- melt-quenched amorphous InGaZnO4 (quench rate 270 K/ps), O atom (neighbours Ga at 1.90 Å (which has 4 O), Ga at 1.91 Å (4 O), Zn at 2.11 Å (5 O), In at 2.27 Å (5 O)), quenched structure 7, no defects, broadening of 1 eV, energy axis shifted so the ZnO peak matches experiment: r2SCAN with half a core hole (remark: such values missed their lab check; a learned potential made the glass) onset of the O K-edge absorption (where the cross-section reaches 0.25 Mb) 532.45 eV, centroid of the O K-edge absorption (over 528 to 548 eV) 539.02 eV, peak energy of the O K-edge absorption (1st of 3 peaks) 535.0 eV, peak energy of the O K-edge absorption (2nd of 3 peaks) 537.0 eV, peak energy of the O K-edge absorption (3rd of 3 peaks) 538.9 eV